{"formula": "Pca21-phase HfO2 with aluminum on 6.25% of its cation sites, 1.56% of its O sites vacant to compensate and a further 1.56% vacant without compensation", "case": "stress-free, one quasi-random Hf30Al2O62 cell", "xc": "r2SCAN+rVV10", "remark": "not checked against measurements", "Hill bulk modulus [GPa]": 206, "Hill shear modulus [GPa]": 99}
{"formula": "gas-phase dissociative electron attachment e⁻ + SiH3(NEt2) → SiH3⁻ + NEt2", "xc": "B2GP-PLYP-D3(BJ)//ωB97X-D3(BJ)", "remark": "not checked against measurements", "thermochemical threshold energy at 0 K [eV]": 2.50}
{"formula": "C2H5/IrAl(110) with mixed Al/Ir termination", "xc": "rev-vdW-DF2", "shortest bond from adsorbate C to surface Ir [Å]": 2.19, "C-H bond length within the adsorbate [Å]": 1.10, "C-C bond length within the adsorbate [Å]": 1.53}
{"formula": "c-In2O3", "case": "(N_O–V_In) defect complex, charge +2, C1 symmetry, atom: the defect's N, with 2 O as neighbours", "xc": "r2SCAN", "remark": "the defect has a further local mode, which wasn't calculated", "on-site force constant (stiffest axis, with all other atoms held) [eV/Å²]": 52.5, "on-site force constant (middle axis, with all other atoms held) [eV/Å²]": 48.4, "on-site force constant (softest axis, with all other atoms held) [eV/Å²]": 2.14}
{"formula": "the gas-phase dissociative electron attachment e⁻ + SnH → Sn⁻ + H", "xc": "B2GP-PLYP-D3(BJ)//ωB97X-D3(BJ)", "remark": "not checked against measurements", "thermochemical threshold energy at 0 K [eV]": 1.33}
{"formula": "substrate-free ultrathin film of anatase-type TiO2 (parent space group I41/amd, (100) orientation, 8 cation layers)", "case": "2×1 cell, with 4 HF taken up on each face per 72 Å² cell", "xc": "LDA on r2SCAN+rVV10 geometries", "remark": "not checked against measurements", "surface energy (mean of both faces, relative to the crystal and free HF at 0 K) [J/m2]": -0.50, "energy change from the bare film (per HF taken up, negative if favorable) [eV]": -1.580}
{"formula": "glassy LaAlO3", "case": "reaction La-O + NH3 → La-NH2 + H-O of one molecule with one La-O bond, at one 2.28 Å bond picked for a low transition state, with the attacked La bonded to 6 O, and the leaving O to 3 La at angles of 103° and 114° to the bond", "xc": "PBE0-D3(BJ) on r2SCAN+rVV10 geometries", "remark": "the same calculation in r2SCAN+rVV10 missed its lab check on reaction energies; a learned potential made the glass; other bonds change too; the search is unsure in glasses with a metal; the attacked bond doesn't fully break", "reaction energy (from the free gas and the empty glass, negative if favourable) [eV]": -0.62}
{"formula": "amorphous Ta2O5 film surface with an areal OH density of 4.7/nm²", "case": "bis(ethylcyclopentadienyl)ruthenium adsorbed on a full inhibitor layer of acetylacetone (enol) (bound by Hacac + OH* → C5H7O2* + H2O; 3.1 per nm²), 1.27 nm² cell, gas at 10 Pa", "xc": "transition-state theory on ωB97M-V//r2SCAN+rVV10", "remark": "not checked against measurements; crowded by its periodic images; one patch of a glass that a learned potential made; the slab has a lower form; with estimated vibrations", "log10 of the equilibrium fractional coverage by the intact molecule, ignoring reactions (250 °C)": -4.8}
{"formula": "clean (111) facet of Cu", "case": "1-hexene adsorbed, 0.88 nm² cell", "xc": "transition-state theory on optB88-vdW//r2SCAN+rVV10", "remark": "not checked against measurements", "Arrhenius activation energy of molecular desorption (250 °C) [eV]": 0.69, "log10 of the rate constant of molecular desorption in s⁻¹ (150 °C)": 9.2, "log10 of the rate constant of molecular desorption in s⁻¹ (250 °C)": 10.8, "log10 of the rate constant of molecular desorption in s⁻¹ (350 °C)": 11.9, "log10 of the rate constant of molecular desorption in s⁻¹ (450 °C)": 12.6}
{"formula": "zinc-blende AsGa", "case": "Pb_Ga, charge +1", "xc": "r2SCAN", "on-site force constant of Pb (in any direction) [eV/Å²]": 10.3}
{"formula": "non-crystalline InGaZnO4", "case": "In atom (bonded to 4 O and 1 H; to 5 O without the defect; 2.19 Å from the defect) at an O vacancy holding two H (charge 0; as two H on metals; the missing O was bonded to 1 In, 1 Ga and 1 Zn; nearest metals Ga at 1.8 Å, Zn at 2.2 Å, In at 2.3 Å, Zn at 2.8 Å and Ga at 3.6 Å)", "xc": "r2SCAN", "remark": "such values missed their lab check, which had only other elements; a learned potential made the glass; includes a lasting rearrangement of the glass", "quadrupole coupling C_Q of ¹¹⁵In [MHz]": -362, "field-gradient asymmetry η": 0.39}
{"formula": "a-InGaZnO (In:Ga:Zn = 5:1:3)", "case": "40 In atoms, defect-free, quenched sample 2", "xc": "r2SCAN", "remark": "not checked against measurements; a learned potential made the glass", "mean initial-state In 1s binding-energy shift (of the 16 bonded to 5 O, relative to the mean of all) [eV]": -0.01, "mean initial-state In 1s binding-energy shift (of the 23 bonded to 6 O, relative to the mean of all) [eV]": 0.00}